Formula  Space group  Theory  Reflectance (450 nm) [%]  Reflectance (550 nm) [%]  Reflectance (633 nm) [%]  Reflectance (650 nm) [%]
tetragonal Ag1 Ni4 Pd5  P4/mmm, tetragonal  r²SCAN  62  66  70  70
tetragonal F1 P1 Ru1 Sr1  P4/nmm, tetragonal  r²SCAN  37  42  41  40
orthorhombic Mo1 Rh5 Zr6  Cmmm, orthorhombic  r²SCAN  46  52  55  55
SrLa4P5  Immm  r2SCAN+rVV10  26  27  27  27
NiSc2N2  I4/mmm  r²SCAN  24  28  28  29
tetragonal Ba2 Ga1 Pd4 Sn3  P4̄m2, tetragonal  r²SCAN  38  65  69  70
ScTaFeRu  P4mm  r²SCAN  53  51  52  52
monoclinic N1 Pd1 Te1  P2₁/c, monoclinic  r2SCAN+rVV10  32  46  51  51